Q: What does PBEsol give for monoclinic K2Mn2STeSe in Cm, no. 8?
A: The average Mn-site bond length (4 nearest neighbors) is 2.577 Å.